Formula & Space group & Functional & Formation enthalpy [eV/atom] \\
\hline
ZnCu$_3$Te$_4$ & #121 & r2SCAN+rVV10 & -0.14 \\
LiAl$_4$O$_8$H$_3$ & #8 & r²SCAN & -2.59 \\